Computed values

- Si2H6* → 2 SiH3* step on the Si-terminated CoSi2(111) surface at a precoverage of 6.3 CH2CHCH2 per nm², lateral cell area: 1.12 nm²: optB88-vdW//rev-vdW-DF2 (remark: the same calculation in rev-vdW-DF2 missed its lab check on clean surfaces' barriers; the surface itself rearranges; the layer rearranges into a higher form than its reference, and a lower one may exist; the search may have missed a lower arrangement of the layer; no saddle, and the path may rise further) energy of the proposed path's top above the separately adsorbed products 2.09 eV